Computed values

Within DFT (LDA), the (101̄0) surface of InTeS₂ in R3̄m, No. 166 (d_slab = 4.4 Å) (remark: doubtful) is found to have an electronic DOS in a window of about ±0.2 eV centered on the Fermi energy of 0.438 states/eV per atom.
Within DFT-PBEsol, the (10-10) surface of Fe4Co in P-3m1 (6.3 Å film) (remark: doubtful) is found to have an electronic DOS in a window of about ±0.2 eV centered on the Fermi energy of 1.392 states/eV per atom, a spin polarization near the Fermi level of -0.09 % and a highest spin moment of any atom of 2.217 Bohr magnetons.